{"formula": "HfIr2Pt", "sg": "P4/mmm", "xc": "r²SCAN", "wavelength of the dip in R(λ) [nm]": 530, "reflectance at the dip minimum [%]": 43}
{"formula": "CaAg₁₀Al₂ intermetallic", "sg": "Fmmm", "xc": "r²SCAN", "ε2^inter(3 eV)": 4.0, "ε2^inter(5 eV)": 4.1}
{"formula": "FeNF₂", "sg": "C2/m", "xc": "r2SCAN+U+rVV10", "rate of change of the band gap with pressure [meV/GPa]": -40.6, "calculated hydrostatic deformation potential of the gap (dE_g/dlnV) [eV]": 0.46, "calculated aV (lowest direct gap) [eV]": 0.29, "volume dependence of the magnetic moment, ∂ln m/∂ln V": 0.00, "bulk modulus [GPa]": 11.3}
{"formula": "lithium beryllium oxide (Li₂Be₂O₃)", "sg": "C2/c", "xc": "r2SCAN shifted to the HSE06 gap", "index of refraction for b-polarized light (589 nm)": 1.65, "n(589 nm) at 7° from c": 1.65, "refractive index at 589 nm for light polarized almost perpendicular to the bc plane": 1.67}